DFT results

θ-Al2O3 (space group C2/m), Hf replacing Al paired with a vacant O site, charge 0, spin 1/2, on the Al site with 6 O at a mean 1.93 Å and the O site with 3 Al at a mean 1.79 Å, about Cs symmetry, nucleus: Al with 4 O at 1.74 to 1.80 Å, 5.07 Å from the atom with the most spin, mean of 2 alike | PBEsol on HSE06 geometries (remark: the isotropic part lacks core polarization) | isotropic ²⁷Al hyperfine coupling a 16.4 MHz | axial ²⁷Al hyperfine coupling b (A∥ = a + 2b) 1.08 MHz
wurtzite AlN, O replacing N paired with Ti replacing Al, charge -1, spin 3/2, about C1 symmetry, nucleus: Al with 4 N at 1.85 to 1.90 Å, 5.23 Å from the atom with the most spin | r2SCAN on HSE06 geometries (remark: the isotropic part lacks core polarization) | isotropic ²⁷Al hyperfine coupling a 17.1 MHz | axial ²⁷Al hyperfine coupling b (A∥ = a + 2b) 0.82 MHz